DFT results

[LDA] YInN2 (R-3m): direction-averaged hole mass m_h (harmonic mean) = 0.624 m₀
[PBE] Al2GeSiO7 (Cm) (remark: doubtful): direction-averaged hole mass m_h (harmonic mean) = 1.957 m₀